Relaxed structures from a DFT study of these cases:
- W on Ga's site with added H near the interface of amorphous SiO2 on β-Ga2O3(-201)
- W on Ga's site near the interface of amorphous SiO2 on β-Ga2O3(-201)

They can include metastable forms and reference structures, such as a clean host or a free molecule. Learned potentials proposed many of the starting structures, and made any amorphous part.

A periodic cell (Ga59HO156Si33W, charge +2, net moment 2 μB), relaxed in r2SCAN:
250
Lattice="10.5862 0 0 0.3246 10.5813 0 0 0 27.0751" pbc="T T T"
Ga 4.105 6.812 0.296
Ga 8.005 0.582 0.362
Ga 10.275 2.88 0.623
Ga 1.771 4.749 0.68
O 9.788 1.1 0.844
O 3.52 5.152 0.869
O 5.827 7.155 0.9
O 8.064 9.383 0.89
O 8.989 6.537 1.061
O 2.071 0.328 1.226
O 1.424 3.028 1.151
Ga 6.387 8.824 1.271
O 10.778 8.875 1.263
O 6.96 1.624 1.418
O 3.042 7.981 1.381
O 4.124 2.372 1.479
O 6.309 4.468 1.465
O 5.148 10.094 1.513
O 9.091 3.844 1.584
O 0.848 5.95 1.704
Ga 4.57 4.077 2.214
Ga 0.158 0.07 2.269
Ga 5.328 1.2 2.319
Ga 7.457 3.225 2.295
Ga 6.596 6.098 2.328
Ga 9.047 8.434 2.252
Ga 2.483 2.082 2.407
Ga 1.482 7.534 2.415
Ga 3.527 9.597 2.39
Ga 9.711 5.439 2.531
O 7.209 7.982 2.965
O 0.8 1.498 3.337
O 1.713 9.297 3.327
O 9.534 10.032 3.263
O 3.001 3.653 3.432
O 5.098 5.663 3.404
O 10.057 7.269 3.418
O 3.495 0.727 3.451
O 5.798 2.863 3.455
O 7.973 5.303 3.455
O 6.359 0.106 3.647
O 8.531 2.28 3.68
O 4.521 8.539 3.682
O 10.712 4.377 3.778
O 2.306 6.532 3.807
Ga 8.042 0.591 4.141
Ga 10.239 2.664 4.197
Ga 1.853 4.802 4.225
Ga 4.04 6.863 4.232
Ga 6.196 9.033 4.21
Ga 5.605 3.058 5.249
Ga 1.543 9.402 5.202
Ga 3.401 0.934 5.277
Ga 7.801 5.179 5.281
Ga 9.965 7.284 5.269
O 5.077 1.399 5.887
O 7.279 3.534 5.913
O 9.462 5.642 5.948
O 1.036 7.764 5.896
O 3.204 9.843 5.858
O 0.066 0.015 6.024
O 7.899 0.687 6.039
O 6.616 6.368 6.044
O 8.762 8.469 6.01
O 2.25 2.125 6.087
O 10.094 2.789 6.089
O 4.452 4.222 6.095
O 1.692 4.902 6.111
O 3.859 7.01 6.094
O 6.029 9.138 6.051
Ga 4.244 8.786 7.044
Ga 9.415 10.019 7.015
Ga 6.107 0.326 7.055
Ga 0.701 1.535 7.087
Ga 8.322 2.414 7.068
Ga 2.896 3.645 7.102
Ga 10.527 4.516 7.098
Ga 5.064 5.76 7.063
Ga 2.105 6.645 7.077
Ga 7.229 7.891 7.053
O 5.464 7.53 8.039
O 7.632 9.642 8.031
O 9.502 1.19 8.113
O 3.299 5.402 8.13
O 2.734 8.17 8.145
O 4.889 10.302 8.135
O 6.784 1.815 8.175
O 1.105 3.298 8.166
O 8.969 3.913 8.206
O 0.568 6.044 8.17
O 1.708 0.475 8.341
O 10.418 8.946 8.28
O 3.902 2.591 8.379
O 6.075 4.718 8.366
O 8.231 6.82 8.38
Ga 9.963 7.259 8.79
Ga 1.537 9.371 8.844
Ga 5.597 3.02 8.9
Ga 7.776 5.108 8.865
Ga 3.394 0.912 8.95
Ga 5.13 7.742 9.807
Ga 7.407 9.877 9.834
Ga 9.313 1.354 9.965
Ga 0.933 3.424 10.022
Ga 3.125 5.522 9.967
O 6.88 8.152 10.377
O 9.107 10.244 10.422
O 4.811 6.034 10.521
O 0.385 1.787 10.613
O 2.599 3.897 10.632
O 9.848 7.329 10.695
O 4.146 8.919 10.729
O 1.321 9.447 10.696
O 5.955 0.297 10.821
O 3.148 1.141 10.785
O 5.544 3.162 10.775
O 7.59 5.177 10.829
O 2.042 6.776 10.798
O 10.319 4.569 10.984
O 8.186 2.351 11.132
W 7.965 7.063 11.543
Ga 10.242 9.234 11.584
Ga 0.526 6.168 11.707
Ga 5.755 4.74 11.767
Ga 2.651 8.386 11.784
Ga 1.47 0.724 11.892
Ga 6.474 1.759 11.891
H 5.354 6.803 11.931
Ga 3.556 2.772 11.972
Ga 8.775 3.955 11.967
Ga 4.626 10.474 11.952
O 6.109 6.594 12.538
O 8.637 8.661 12.464
O 10.381 0.161 12.672
O 2.917 10.024 12.714
O 4.817 1.591 12.765
O 4.209 4.405 12.811
O 0.674 7.889 12.845
O 1.948 2.306 12.936
O 1.423 5.16 13.032
O 8.92 6 13.012
O 3.631 7.299 13.08
O 6.993 3.817 13.164
O 5.641 9.409 13.232
O 7.498 0.717 13.353
O 9.692 3.016 13.383
Ga 9.23 1.245 13.511
Ga 7.416 9.521 13.549
Ga 3.108 5.651 13.601
Ga 0.858 3.532 13.744
Ga 5.252 7.778 13.941
Si 8.404 6.619 14.496
O 7.285 7.828 14.491
Si 0.544 7.949 14.482
Si 6.968 3.94 14.836
O 0.877 9.45 14.956
O 1.596 6.896 15.086
O 9.713 7.385 15.068
O 7.793 5.303 15.227
O 0.7 4.21 15.438
O 9.331 0.599 15.486
O 7.629 2.591 15.474
O 5.479 4.055 15.475
O 3.105 5.184 15.596
O 4.763 7.231 15.559
Si 1.463 5.516 15.954
Si 0.546 10.529 16.103
O 1.199 1.217 16.294
Si 8.103 1.352 16.393
O 3.245 2.855 16.417
Si 4.166 4.171 16.401
O 6.925 0.352 16.852
Si 4.822 8.092 16.89
O 3.89 9.441 16.876
O 6.372 8.533 17.157
Si 2.144 2.092 17.325
O 0.924 5.935 17.384
O 0.433 9.68 17.445
O 8.948 1.786 17.672
O 4.447 4.678 17.907
Si 6.77 9.84 18.018
O 4.225 7.246 18.139
O 3.058 1.158 18.242
O 8.078 4.165 18.186
O 1.299 3.036 18.329
Si 3.809 10.204 18.325
O 9.124 6.451 18.706
O 6.457 6.157 18.803
Si 10.745 6.315 18.772
O 5.38 10.209 18.819
Si 8.466 2.757 18.875
Si 4.854 5.954 18.869
Si 0.963 9.292 18.947
O 8.01 9.562 19.016
Si 7.881 5.489 19.113
O 2.547 9.553 19.132
O 0.736 7.73 19.235
O 7.108 2.163 19.529
Si 0.635 3.509 19.754
O 0.539 5.123 19.776
O 9.733 2.87 19.858
O 10.53 10.16 19.863
Si 8.991 9.811 20.302
O 4.297 5.872 20.373
O 7.865 4.992 20.645
Si 6.923 1.568 21.046
O 1.439 3.093 21.061
O 8.052 0.435 21.153
O 5.445 0.952 21.233
O 9.12 8.545 21.298
O 3.303 10.321 21.724
Si 7.289 4.365 22.037
Si 4.385 5.598 21.992
O 7.328 2.749 22.059
Si 4.135 0.839 22.18
O 5.727 4.725 22.21
O 3.527 2.313 22.278
Si 2.325 3.362 22.389
O 3.019 4.82 22.4
O 0.899 8.802 22.529
Si 9.841 8.649 22.763
Si 2.168 9.797 22.828
O 4.525 6.905 22.938
O 8.275 4.924 23.173
O 1.186 0.595 23.327
O 9.28 9.996 23.486
O 9.345 7.338 23.571
O 4.632 0.462 23.668
O 1.411 3.121 23.73
O 3.083 9.205 24.018
Si 8.28 6.228 24.131
O 6.748 6.666 24.246
Si 0.885 1.738 24.404
Si 5.228 7.176 24.41
O 9.892 1.603 24.741
Si 4.418 9.901 24.659
O 5.511 8.746 24.765
Si 8.984 0.23 24.88
O 8.72 5.803 25.611
O 4.285 6.607 25.58
O 7.659 0.691 25.652
O 1.617 1.456 25.842
O 9.931 9.69 25.902
O 4.068 10.542 26.108
O 0.257 7.216 26.311
O 1.814 9.381 26.327
Si 2.244 0.192 26.66
O 10.719 4.62 26.707
Si 0.385 8.773 26.68
Si 9.8 6.034 26.76

A periodic cell (Ga59HO156Si33W, charge -1, net moment 1 μB), relaxed in r2SCAN:
250
Lattice="10.5862 0 0 0.3246 10.5813 0 0 0 27.0751" pbc="T T T"
Ga 4.109 6.856 0.307
Ga 8.005 0.612 0.381
Ga 10.276 2.899 0.64
Ga 1.777 4.773 0.682
O 9.8 1.111 0.823
O 3.533 5.174 0.819
O 5.84 7.193 0.881
O 8.06 9.409 0.879
O 8.982 6.549 1.042
O 1.445 3.034 1.101
O 2.084 0.336 1.213
Ga 6.387 8.857 1.325
O 10.774 8.892 1.252
O 6.95 1.665 1.405
O 6.309 4.491 1.445
O 3.043 8.016 1.374
O 4.129 2.394 1.471
O 5.144 10.131 1.513
O 9.084 3.881 1.558
O 0.844 5.995 1.663
Ga 4.574 4.105 2.212
Ga 0.167 0.09 2.281
Ga 5.328 1.228 2.344
Ga 7.458 3.261 2.307
Ga 6.6 6.12 2.317
Ga 9.047 8.47 2.263
Ga 2.488 2.114 2.408
Ga 1.488 7.555 2.431
Ga 3.541 9.62 2.422
Ga 9.709 5.474 2.537
O 7.219 8.004 2.959
O 9.535 10.066 3.248
O 0.805 1.541 3.306
O 1.721 9.327 3.322
O 2.995 3.697 3.395
O 7.967 5.316 3.44
O 5.088 5.695 3.367
O 10.064 7.296 3.405
O 3.501 0.76 3.455
O 5.797 2.892 3.454
O 6.377 0.107 3.626
O 8.55 2.296 3.641
O 0.157 4.387 3.717
O 4.559 8.549 3.669
O 2.334 6.543 3.781
Ga 8.046 0.621 4.161
Ga 10.244 2.696 4.208
Ga 1.862 4.828 4.25
Ga 4.06 6.884 4.264
Ga 6.223 9.045 4.264
Ga 1.55 9.436 5.222
Ga 3.413 0.958 5.301
Ga 5.601 3.102 5.264
Ga 7.785 5.241 5.291
Ga 9.948 7.334 5.28
O 3.225 9.858 5.85
O 5.096 1.429 5.875
O 7.286 3.574 5.88
O 9.484 5.653 5.874
O 1.039 7.786 5.862
O 0.062 0.059 6
O 7.899 0.754 6.032
O 6.579 6.435 5.998
O 8.728 8.53 5.967
O 2.259 2.167 6.072
O 10.099 2.837 6.076
O 4.439 4.272 6.078
O 1.687 4.937 6.11
O 3.847 7.044 6.102
O 6.017 9.184 6.084
Ga 9.398 10.061 7.014
Ga 6.102 0.381 7.101
Ga 0.706 1.579 7.081
Ga 8.311 2.473 7.075
Ga 2.899 3.684 7.125
Ga 10.511 4.568 7.119
Ga 5.06 5.803 7.092
Ga 2.09 6.684 7.094
Ga 7.213 7.935 7.094
Ga 4.242 8.817 7.11
O 7.648 9.733 8.028
O 9.517 1.233 8.076
O 3.292 5.432 8.127
O 5.444 7.549 8.068
O 2.703 8.216 8.128
O 4.88 10.359 8.145
O 6.787 1.877 8.197
O 1.113 3.336 8.156
O 8.962 3.947 8.2
O 0.549 6.1 8.156
O 8.288 6.773 8.215
O 1.713 0.508 8.324
O 6.092 4.736 8.342
O 10.408 8.972 8.252
O 3.922 2.623 8.384
Ga 9.929 7.3 8.836
Ga 1.514 9.41 8.846
Ga 7.777 5.152 8.924
Ga 3.389 0.953 8.988
Ga 5.601 3.069 8.976
Ga 9.358 1.394 9.917
Ga 5.315 7.716 9.923
Ga 7.436 9.939 9.885
Ga 0.951 3.469 10.028
Ga 3.148 5.558 9.975
O 7.107 8.141 10.079
O 9.163 10.298 10.419
O 4.839 6.023 10.511
O 0.422 1.813 10.591
O 2.631 3.915 10.621
O 9.788 7.371 10.712
O 1.355 9.447 10.692
O 3.158 1.157 10.808
O 5.574 3.213 10.848
O 7.601 5.191 10.824
O 2.042 6.798 10.776
O 4.272 8.918 10.778
O 6.005 0.336 10.943
O 10.34 4.62 10.931
O 8.313 2.306 11.279
Ga 10.271 9.236 11.6
Ga 0.506 6.206 11.692
W 7.851 7.138 11.693
Ga 5.681 4.878 11.81
Ga 2.727 8.375 11.762
Ga 1.509 0.722 11.897
Ga 3.536 2.79 12
Ga 8.772 4.12 11.997
Ga 6.417 1.858 12.065
H 6.685 8.236 12.119
Ga 4.681 10.448 12.068
O 8.783 8.75 12.595
O 10.42 0.2 12.661
O 2.93 10.007 12.714
O 4.74 1.597 12.842
O 0.718 7.845 12.839
Ga 9.122 1.404 12.916
O 1.933 2.312 12.944
O 4.162 4.393 12.861
O 6.333 6.258 12.855
O 1.405 5.167 13.029
O 8.946 5.916 13.002
O 3.672 7.287 13.038
O 6.962 3.601 13.218
O 7.485 0.758 13.392
O 9.684 3.098 13.368
O 5.606 9.462 13.487
Ga 3.087 5.685 13.592
Ga 7.443 9.521 13.574
Ga 0.841 3.538 13.741
Ga 5.392 7.625 13.798
Si 8.387 6.536 14.478
Si 0.54 7.863 14.466
O 7.371 7.823 14.582
Si 6.968 3.829 14.859
O 0.845 9.364 14.949
O 1.656 6.857 15.084
O 9.769 7.191 15.07
O 7.788 5.206 15.221
O 5.476 3.937 15.53
O 0.722 4.18 15.463
O 4.802 7.187 15.466
O 7.64 2.529 15.583
O 9.218 0.34 15.659
O 3.121 5.132 15.672
Si 1.489 5.486 15.96
Si 0.46 10.41 16.105
O 1.103 1.127 16.308
Si 8.075 1.231 16.421
O 3.203 2.759 16.442
Si 4.149 4.065 16.417
Si 4.814 8.013 16.803
O 6.812 0.338 16.92
O 3.87 9.359 16.873
O 6.339 8.464 17.197
Si 2.072 1.99 17.305
O 0.935 5.927 17.392
O 0.512 9.516 17.444
O 8.878 1.669 17.75
O 4.443 4.545 17.947
O 4.202 7.13 18.04
Si 6.71 9.787 18.031
O 2.955 1.039 18.246
O 8.093 4.12 18.183
O 1.248 2.948 18.331
Si 3.772 10.102 18.321
O 9.106 6.423 18.689
Si 4.838 5.877 18.816
O 6.441 6.092 18.788
Si 10.728 6.263 18.76
Si 8.421 2.704 18.879
O 5.325 10.14 18.859
Si 0.978 9.186 18.954
O 7.962 9.525 19.04
Si 7.874 5.448 19.088
O 2.564 9.413 19.182
O 0.714 7.644 19.325
O 7.038 2.203 19.575
Si 0.581 3.439 19.735
O 0.483 5.051 19.755
O 10.537 10.095 19.835
O 9.68 2.813 19.884
O 4.294 5.857 20.339
Si 8.99 9.797 20.27
O 7.868 4.973 20.637
O 8.113 0.466 21.11
Si 6.939 1.556 21.068
O 1.385 3.061 21.061
O 5.5 0.865 21.306
O 9.086 8.557 21.309
O 3.317 10.286 21.715
Si 4.386 5.58 21.948
Si 7.293 4.353 22.025
O 3.544 2.311 22.131
O 7.329 2.734 22.097
Si 4.128 0.825 22.163
O 5.726 4.709 22.188
Si 2.331 3.339 22.336
O 3.018 4.8 22.356
O 0.88 8.796 22.522
Si 9.819 8.667 22.761
Si 2.161 9.782 22.808
O 4.518 6.881 22.904
O 8.274 4.929 23.161
O 1.189 0.594 23.275
O 9.276 10.022 23.483
O 9.323 7.354 23.57
O 4.511 0.55 23.707
O 1.479 3.093 23.715
O 3.06 9.189 24.007
Si 8.275 6.227 24.131
O 6.736 6.647 24.237
Si 0.935 1.716 24.39
Si 5.227 7.196 24.366
O 5.541 8.784 24.586
Si 4.398 9.895 24.637
O 9.943 1.602 24.737
Si 9.003 0.249 24.888
O 8.722 5.8 25.601
O 4.287 6.711 25.567
O 7.686 0.735 25.651
O 1.706 1.413 25.792
O 9.932 9.69 25.883
O 4.093 10.438 26.127
O 0.237 7.231 26.28
O 1.805 9.375 26.311
Si 2.271 0.157 26.669
O 0.142 4.638 26.687
Si 0.375 8.777 26.683
Si 9.803 6.04 26.762

A periodic cell (Ga59HO156Si33W, charge +1, net moment 3 μB), relaxed in r2SCAN:
250
Lattice="10.5862 0 0 0.3246 10.5813 0 0 0 27.0751" pbc="T T T"
Ga 4.103 6.832 0.308
Ga 8.001 0.59 0.374
Ga 10.272 2.886 0.639
Ga 1.768 4.757 0.688
O 9.789 1.103 0.843
O 3.519 5.161 0.853
O 5.829 7.168 0.902
O 8.059 9.39 0.894
O 1.43 3.028 1.135
O 8.977 6.538 1.06
O 2.07 0.327 1.228
Ga 6.384 8.835 1.304
O 10.772 8.879 1.266
O 6.952 1.637 1.415
O 3.037 7.995 1.386
O 4.123 2.378 1.479
O 6.306 4.473 1.462
O 5.142 10.106 1.52
O 9.082 3.856 1.58
O 0.839 5.968 1.691
Ga 4.568 4.085 2.216
Ga 0.159 0.075 2.28
Ga 5.325 1.209 2.333
Ga 7.453 3.234 2.306
Ga 6.596 6.102 2.328
Ga 9.043 8.446 2.264
Ga 2.482 2.091 2.411
Ga 1.478 7.542 2.426
Ga 3.528 9.605 2.41
Ga 9.704 5.451 2.539
O 7.21 7.989 2.972
O 0.798 1.513 3.329
O 1.711 9.307 3.332
O 9.533 10.041 3.265
O 2.994 3.668 3.418
O 5.091 5.672 3.392
O 10.053 7.277 3.419
O 3.494 0.738 3.456
O 5.794 2.869 3.458
O 7.967 5.304 3.455
O 6.369 0.101 3.639
O 8.538 2.278 3.667
O 4.535 8.539 3.677
O 0.134 4.377 3.756
O 2.314 6.531 3.794
Ga 8.043 0.598 4.16
Ga 10.238 2.673 4.208
Ga 1.852 4.809 4.237
Ga 4.043 6.867 4.244
Ga 6.202 9.038 4.234
Ga 1.537 9.415 5.218
Ga 3.403 0.94 5.292
Ga 5.603 3.066 5.259
Ga 7.791 5.198 5.292
Ga 9.954 7.303 5.28
O 3.209 9.843 5.848
O 5.085 1.4 5.879
O 7.282 3.54 5.894
O 9.466 5.646 5.923
O 1.037 7.767 5.874
O 0.055 0.03 6.019
O 7.899 0.704 6.043
O 6.603 6.39 6.03
O 8.746 8.487 6.003
O 2.244 2.137 6.075
O 10.091 2.806 6.086
O 4.444 4.236 6.084
O 1.687 4.912 6.109
O 3.851 7.017 6.092
O 6.026 9.151 6.062
Ga 9.402 10.033 7.036
Ga 6.106 0.336 7.08
Ga 0.694 1.549 7.093
Ga 8.316 2.437 7.08
Ga 2.89 3.657 7.106
Ga 10.513 4.534 7.112
Ga 5.06 5.771 7.074
Ga 2.096 6.656 7.083
Ga 7.222 7.903 7.079
Ga 4.237 8.791 7.063
O 5.453 7.535 8.038
O 7.633 9.665 8.043
O 9.505 1.215 8.111
O 3.295 5.41 8.126
O 2.715 8.184 8.127
O 4.879 10.317 8.127
O 6.779 1.838 8.166
O 1.107 3.309 8.158
O 8.955 3.938 8.196
O 0.556 6.063 8.155
O 1.709 0.479 8.325
O 6.077 4.716 8.349
O 10.422 8.943 8.259
O 3.903 2.591 8.361
O 8.235 6.811 8.359
Ga 9.952 7.268 8.815
Ga 5.589 3.028 8.912
Ga 7.762 5.118 8.919
Ga 1.529 9.38 8.851
Ga 3.389 0.919 8.956
Ga 5.199 7.754 9.835
Ga 7.426 9.877 9.882
Ga 9.329 1.372 9.975
Ga 0.96 3.43 10.022
Ga 3.154 5.534 9.972
O 6.888 8.203 10.38
O 9.149 10.253 10.384
O 4.841 6.032 10.508
O 0.415 1.789 10.595
O 2.631 3.897 10.616
O 9.89 7.341 10.701
O 4.151 8.924 10.715
O 1.337 9.454 10.696
O 5.968 0.342 10.828
O 3.156 1.144 10.781
O 5.525 3.144 10.779
O 7.577 5.072 10.837
O 2.067 6.774 10.801
O 10.355 4.571 10.955
O 8.23 2.326 11.194
W 8.003 7.02 11.58
Ga 10.249 9.239 11.58
Ga 0.536 6.169 11.702
Ga 5.783 4.729 11.756
Ga 2.67 8.386 11.786
Ga 1.49 0.727 11.892
Ga 6.478 1.781 11.939
H 5.379 6.774 11.929
Ga 4.649 10.468 11.95
Ga 3.574 2.773 11.968
Ga 8.805 3.991 11.981
O 8.697 8.731 12.484
O 6.116 6.55 12.552
O 10.406 0.174 12.667
O 2.934 10.026 12.713
O 4.805 1.585 12.784
O 4.222 4.404 12.804
O 0.717 7.88 12.84
O 1.961 2.314 12.929
O 1.438 5.16 13.036
O 8.999 5.853 13.013
O 3.652 7.304 13.085
O 6.952 3.75 13.179
O 5.654 9.402 13.241
O 7.479 0.739 13.389
Ga 9.213 1.261 13.426
O 9.705 3.019 13.397
Ga 7.439 9.512 13.505
Ga 3.126 5.652 13.579
Ga 0.867 3.532 13.741
Ga 5.303 7.749 13.93
Si 8.421 6.568 14.435
O 7.307 7.791 14.463
Si 0.547 7.933 14.467
Si 6.948 3.913 14.834
O 9.725 7.334 15.033
O 0.863 9.435 14.954
O 1.61 6.905 15.102
O 7.768 5.283 15.2
O 0.709 4.206 15.442
O 9.314 0.574 15.494
O 7.619 2.586 15.505
O 5.467 4.028 15.498
O 3.109 5.18 15.603
O 4.778 7.221 15.552
Si 1.468 5.517 15.945
Si 0.52 10.514 16.091
O 1.18 1.2 16.298
Si 8.097 1.33 16.385
O 3.224 2.845 16.431
Si 4.151 4.157 16.406
O 6.909 0.345 16.863
Si 4.821 8.081 16.878
O 3.889 9.432 16.871
O 6.367 8.52 17.173
Si 2.12 2.076 17.325
O 0.926 5.923 17.384
O 0.424 9.665 17.44
O 8.928 1.76 17.683
O 4.429 4.661 17.919
Si 6.758 9.835 18.021
O 4.215 7.236 18.128
O 3.033 1.141 18.247
O 8.06 4.151 18.184
O 1.276 3.014 18.339
Si 3.798 10.19 18.319
O 9.111 6.441 18.692
O 6.443 6.145 18.806
Si 10.733 6.303 18.756
O 5.366 10.204 18.825
Si 8.443 2.741 18.868
Si 4.84 5.945 18.86
Si 0.956 9.275 18.935
O 7.994 9.561 19.031
Si 7.87 5.479 19.103
O 2.542 9.527 19.128
O 0.718 7.716 19.237
O 7.084 2.161 19.538
Si 0.606 3.5 19.751
O 0.513 5.114 19.771
O 9.704 2.862 19.861
O 10.531 10.146 19.862
Si 8.991 9.812 20.299
O 4.285 5.874 20.369
O 7.862 4.992 20.642
Si 6.926 1.562 21.054
O 1.396 3.099 21.073
O 8.074 0.448 21.152
O 5.463 0.915 21.264
O 9.107 8.55 21.306
O 3.306 10.303 21.721
Si 7.285 4.366 22.031
Si 4.379 5.595 21.983
O 7.32 2.749 22.065
Si 4.125 0.836 22.172
O 3.523 2.315 22.2
O 5.722 4.725 22.204
Si 2.32 3.357 22.373
O 3.015 4.816 22.395
O 0.89 8.795 22.532
Si 9.831 8.653 22.767
Si 2.163 9.79 22.823
O 4.517 6.901 22.932
O 8.269 4.927 23.17
O 1.183 0.594 23.306
O 9.28 10.001 23.494
O 9.333 7.342 23.576
O 4.568 0.514 23.69
O 1.44 3.107 23.734
O 3.071 9.202 24.02
Si 8.273 6.226 24.135
O 6.739 6.658 24.251
Si 0.903 1.726 24.403
Si 5.226 7.192 24.398
O 9.911 1.601 24.746
O 5.527 8.771 24.687
Si 4.407 9.905 24.653
Si 8.99 0.235 24.89
O 8.716 5.798 25.611
O 4.282 6.665 25.584
O 7.667 0.706 25.658
O 1.649 1.432 25.827
O 9.928 9.69 25.906
O 4.076 10.496 26.125
O 0.242 7.218 26.307
O 1.808 9.371 26.329
Si 2.251 0.172 26.669
O 10.715 4.622 26.708
Si 0.377 8.771 26.688
Si 9.793 6.032 26.768
